KScSeTe(11-20) surface (space group R3m), 6.1 Å thick film by LDA => electron affinity 3.54 eV
ordered PbSn2S1.5Se1.5(110) surface (space group P2/m), 10.8 Å thick film by r2SCAN => electron affinity 4.18 eV
YScN2(001) surface (space group I4_1/amd), 7.0 Å thick film by PBEsol => electron affinity 3.05 eV
RbGeSbBr6(11-20) surface (space group P312), 3.6 Å thick film by r2SCAN => electron affinity 3.73 eV
ZrOTe (space group P4/nmm), atomically thin sheet, 2-layer stack by r²SCAN+D3(BJ) => electron affinity 4.52 eV
ZrBr2(10-11) surface (space group R-3), 14.5 Å thick film by HSE06 => electron affinity 4.26 eV
Sb2S3 (space group P2_1/c), atomically thin sheet, 2-layer stack by HSE06+D3 => electron affinity 3.60 eV
TaWN2(11-20) surface (space group P3m1), 7.5 Å thick film by PBEsol => electron affinity 3.70 eV